Hf0.5Zr0.5O2:Mg (Pca2₁, 3.12% cation-site substitution, 1.56% of O sites vacant for charge balance), epitaxially strained to the (001) plane of the polar phase at -3% biaxial strain, in its own lowest-energy orientation, single Zr16Hf15MgO63 SQS | r²SCAN+rVV10 (remark: not checked against measurements) | short lattice constant of the pseudocubic cell 4.887 angstrom | middle pseudocubic lattice parameter 5.084 angstrom | longest edge of the pseudocubic cell 5.302 angstrom
La-doped wurtzite Al0.75Sc0.25N with La on 16.7% of cation sites, (0001) film, -1% biaxial strain, Al28Sc12La8N48 SQS cell, homogeneous polarization switching via the h-BN-like structure | r2SCAN (remark: not checked against measurements) | barrier height for polarization switching 345.4 meV per formula unit | energy offset of the reversed-polarization state from the starting state, without dopant migration -8.2 meV per formula unit | Ps along c (ΔP/2) 109.2 μC/cm2
amorphous InGaZnO4 of low density (5.53 g/cm³), Zn atom (neighbours O at 1.93, 2.02 and 2.06 Å; H at 1.82 Å; nearest metal Ga at 3.10 Å; 1.82 Å from the defect) at an O vacancy holding one H (charge +1; as H on metal; the missing O was bonded to 1 In, 1 Ga and 1 Zn; nearest metals Zn at 1.9 Å, In at 2.1 Å, Ga at 2.7 Å, Zn at 3.4 Å and Zn at 3.4 Å) | r²SCAN ΔSCF (remark: not checked against measurements; a learned potential made the glass; includes a lasting rearrangement of the glass; without the cell's charged background, about 0.2 eV higher per unit of positive charge) | core-electron binding energy shift ΔCEBE of Zn 2p from the Zn mean in the defect-free film 0.73 eV
the gas-phase dissociative ionization e⁻ + YMeCl2 → YCl2⁺ + CH3 + 2 e⁻ | PBE0-D3(BJ)//ωB97X-D3(BJ) (remark: not checked against measurements) | 0 K thermochemical threshold energy 9.39 eV
Ru(CH2CHCH2)2(ads) → Ru(CH2CHCH2)(ads) + CH2CHCH2(ads) on Ru(0001) | optB88-vdW//rev-vdW-DF2 (remark: this method puts whole depositions too far uphill) | reaction energy with each species adsorbed separately -0.17 eV
V_O near the interface of orthorhombic Hf0.5Zr0.5O2 with its (100) face on amorphous SiO2, 4.6 Å into the amorphous SiO2 from interface 2, at a site bonded to 2 Si, Fermi level at the VBM of orthorhombic Hf0.5Zr0.5O2, against O2 molecules | HSE06 (remark: one site in one model; not converged with the cell's size; not checked against measurements) | E_form(q = +2) 0.95 eV
monoclinic (P21/c) ZrO2 with Al on 3.12% of cation sites and F on 1.56% of anion sites, zero pressure, one Zr31AlO63F SQS | HSE06 (remark: not checked against measurements) | ε∞ (mean) 4.45
wurtzite BeO in P63mc, substitutional H on the O site (H_O), charge state +1 | HSE06 (partly with r²SCAN force constants) + T-matrix (remark: not checked against measurements; the defect's scattering is probably a little low; a weak resonance can come from the cell's size) | frequency of resonant phonon scattering 6.2 THz
amorphous Si3N4 with 4.3 NH2 and 4.3 NH per 100 Å² of surface, reaction C5HF6O2* + H2 → Hhfac + H* at a full inhibitor layer of hexafluoroacetylacetone (enol) (bound by Hhfac + NH2* → C5HO2F6* + NH3; 1.7 per nm²), in-plane cell area 1.16 nm², pressure of the gas 10 Pa | transition-state theory on ωB97M-V//r²SCAN+rVV10 (remark: r2SCAN+rVV10 missed its lab check on layers' densities and losses; its edge-sharing tetrahedra may be unusually reactive; one patch of a glass that a learned potential made; the slab has a lower form) | activation energy of the reaction from the adsorbed state, from the local Arrhenius slope at 250 °C 2.29 eV | log10[k(250 °C)/s⁻¹] for the adsorbed precursor state reacting -13.2 | log10 of the backward rate constant (s⁻¹) at 250 °C -2.3 | Ea,des of the gaseous product at 250 °C (Arrhenius) 0.64 eV | decadic logarithm of the rate constant for release of the gaseous product from the surface in s⁻¹ at 250 °C 11.4 | log10 of the reaction probability at 250 °C -25.4
gaseous allyl⁺, singlet, cation of: allyl radical | ωB97X-D3(BJ) | zero-point energy EZP 1.872 eV | lowest harmonic wavenumber ν̃_min 299 cm⁻¹ | highest harmonic frequency ω_max 3268 cm⁻¹
elementary step Ta(NH2)Br* → Ta(NH2)* + Br* on the N-terminated (10-11) surface of ε-phase TaN | harmonic transition-state theory on rev-vdW-DF2 (remark: this method missed its lab check on barriers) | log10(kf/s⁻¹) at 200 °C 7.1 | log10(kf/s⁻¹) at 300 °C 8.2 | log10(kf/s⁻¹) at 400 °C 9.0 | log₁₀(k_−1/s⁻¹), reverse step, per site with θ = 1 for each reacting adsorbate, T = 300 °C 9.5
surface reaction CH3NCH2O(ads) + O(ads) → CH3NCHO(ads) + OH(ads) on Cu(111) | harmonic transition-state theory on r²SCAN+rVV10//rev-vdW-DF2 (remark: the same calculation in rev-vdW-DF2 missed its lab check on barriers) | log10 of the site-normalized forward rate constant in s⁻¹ at unit coverages, 200 °C 5.2 | log10 of the site-normalized forward rate constant in s⁻¹ at unit coverages, 300 °C 6.7 | log10 of the site-normalized forward rate constant in s⁻¹ at unit coverages, 400 °C 7.7 | log₁₀(k_−1/s⁻¹), reverse step, per site with θ = 1 for each reacting adsorbate, T = 300 °C -5.8
the aqueous cleavage of the Al-O bond of Al(OH)2(H2O)-OAl(OH)2(H2O) (a cluster model of Al2O3) by water (helped by NH3), 3 further explicit waters, etchant at 1 mol/L, hydrolysis | LC-ωPBE-D3(BJ)/SMD//B3LYP-D4 (remark: this method missed its lab check; the change with temperature is unreliable; the metal has fewer neighbors than in many solids, so may react far more easily than its film; the metal may hold too few waters; ωB97M-V's barriers on metals are below measured ones; forms with a further bridge, which can be much lower, were left out) | log10 of the per-bond transition state theory rate in s⁻¹ at 80 °C in 1 M etchant 6.7
BuPO3H2 adsorbed on bare β-Mo2N(001), coverage 0.69 per nm², reacted: split into C4H10PO2 (on Mo) and OH (on Mo), 1 P-O bond opened | vdW-DF2 (remark: the same calculation in r2SCAN+rVV10 missed its lab check; the surface is metastable, as it has a lower form; other products may be lower) | ΔE_ads, reactive, from the gas phase (exothermic < 0) -2.59 eV
amorphous indium-gallium oxide (1:1 In:Ga), O atom (bonded to 2 In and 1 Ga; 2.55 Å from the defect) at an O vacancy holding one H (charge +1; as H on metal; the missing O was bonded to 3 In and 1 Ga; nearest metals Ga at 1.9 Å, In at 2.2 Å, In at 2.5 Å, In at 2.8 Å and In at 3.2 Å) | LAK on r²SCAN geometries (remark: such values missed their lab check; a learned potential made the glass) | ¹⁷O quadrupole coupling C_Q (eQV_zz/h) 4.84 MHz
CH3Br adsorbed on Si-terminated tetragonal MoSi2(112) | r²SCAN+rVV10//rev-vdW-DF2 (remark: the same calculation in rev-vdW-DF2 missed its lab check) | adsorbate binding energy (negative = attractive) -0.48 eV | ΔE_form with CH4, HBr and H2 gases as the energy reference 0.37 eV